formula, symmetry, system, functional, remark, isotropic hf interaction constant a of ⁶⁹Ga [MHz], axial hyperfine coupling constant b of ⁶⁹Ga (with A∥ = a + 2b) [MHz]
α-gallium nitride, -, "Cr_Ga, charge +1, spin 1, about C3v symmetry, nucleus: Ga with 4 N at 1.94 to 1.96 Å, 6.07 Å from the atom with the most spin, mean of 6 alike", HSE06, the isotropic part lacks core polarization, 0.75, 0.08
alpha-alumina, -, "Ga_Al, charge -1, spin 1/2, about C3 symmetry, nucleus: Ga with 6 O at 2.00 to 2.26 Å, part of the defect and with the most spin", PBEsol on HSE06 geometries, this charge is never the stable one; the isotropic part lacks core polarization, 7688, 2.61
InGaZnO4 (IGZO), P2/m, "Hg_Ga, Ga and Zn ordered in rows, charge 0, spin 1/2, about Cs symmetry, nucleus: Ga with 5 O at 1.90 to 2.02 Å, 1.93 Å from the atom with the most spin", HSE06, the isotropic part lacks core polarization, -43.1, -0.40
β-Ga2O3, C2/m, "Ge on Ga's site next to a vacancy of Ga, charge -1, spin 1/2, on the Ga site with 4 O at a mean 1.84 Å and the Ga site with 4 O at a mean 1.84 Å, about Cs symmetry, nucleus: Ga with 6 O at 1.91 to 2.05 Å, 2.05 Å from the atom with the most spin, mean of 2 alike", PBEsol on HSE06 geometries, this charge is never the stable one; the isotropic part lacks core polarization, -72.6, 0.80
cubic gallium arsenide, -, "V_As-V_Ga associate, charge +1, spin 1/2, about Cs symmetry, nucleus: Ga with 4 As at 2.45 to 2.47 Å, 2.45 Å from the atom with the most spin", HSE06, sensitive to the k-mesh; the isotropic part lacks core polarization, -53.3, 2.93
4H-silicon carbide, -, "Ga_Si, 4H polytype, charge 0, spin 1/2, on the hexagonal site of Si, about C1 symmetry, nucleus: Ga with 4 C at 1.98 to 2.06 Å, part of the defect, 2.06 Å from the atom with the most spin", PBEsol on HSE06 geometries, the isotropic part lacks core polarization, -35.5, 13.9
zinc-blende GaP, F-43m, "vacancy of Ga next to a vacancy of P, charge -1, spin 1/2, about Cs symmetry, nucleus: Ga with 4 P at 2.36 to 2.38 Å, 3.71 Å from the atom with the most spin, mean of 2 alike", PBEsol on HSE06 geometries, this charge is never the stable one; the isotropic part lacks core polarization, 26.4, 2.06